Calculated properties

| crystal | system | theory | remark | smallest bond length d(Ga–O) [angstrom] | largest bonded Ga–O distance [angstrom] | Ga–O(ads) bond length [angstrom] |
|---|---|---|---|---|---|---|
| OH-terminated amorphous InGaZnO4 (6.9 OH nm⁻²) | surface Ga atom (bonded to 3 O, and to O of the adsorbate; 1.2 Å below the adsorbate-free surface's top heavy atom) beside intact adsorbed AlMe2(OiPr), coverage 0.86 × 10¹⁴ cm⁻² | r2SCAN+rVV10 | one small patch, and a learned potential made the glass; the surface is metastable, as it has a lower form; a bond of the surface opens | 1.82 | 1.88 | 1.89 |